Simulation summary

TiSnSe4 in C2/m, sheet, 2 layers; PBE+D3(BJ); avg. NN distance rNN: 2.592 angstrom; thickness between the outermost atoms: 9.192 angstrom; average interlayer distance d: 5.988 angstrom
N₂ScY in Cm, neutral yttrium-on-scandium antisite (site 1 of 3), 36-atom supercell, elemental reference states; PET-OMAD-S (machine-learned potential); E_form: 0.45 eV
CaF₄Sr in P4/mmm, lutetium replacing calcium, 1 in every 4 substituted; DFT (PBE) (remark: doubtful); substitution energy E_sub: 2.41 eV
Co₂Ge₃PdTi₃ in Amm2; SevenNet-0 (machine-learned potential); Hill shear modulus: 39.30 GPa; Hill-averaged Young's modulus: 108.3 GPa; maximum zone-centre phonon frequency ω_max of the modelled cell: 254.3 1/cm; energy of mixing ΔE_mix (reference states: TiPdGe and TiCoGe, both in space group P31m): -0.857 meV/atom; νH: 0.378; vL (polycrystal): 5.167 km s⁻¹
MgGeO3 in C2/m, (100) surface, 18.5 Å film; rigid-ion Morse (force field); surface energy per unit area: 0.71 J/m2
Al₅As₇GaIn in P1, neutral arsenic vacancy (site 7 of 7), 28-atom simulation cell; DFT (PBE); theoretical widest gap in the density of states around EF: 0.396 eV; theoretical occupied-unoccupied gap: 0.000 eV
BrPZn₂ in P3m1; PBE+D3(BJ); Hill shear modulus: 14.64 GPa; Hill-averaged Young's modulus: 38.85 GPa; c11: 94.49 GPa; c12: 48.17 GPa; c13: 10.22 GPa; c33: 47.16 GPa
Al₃InN₄ in Pm-3m, neutral nitrogen vacancy (next to 6 Al), 32-atom simulation cell; revPBE+D3(BJ) (remark: doubtful: the moment doesn't fit the electron count, so bands are partly filled on this k-mesh); net spin magnetization integrated over the cell: 0.750 μ_B; maximum site-projected spin moment: 0.105 μ_B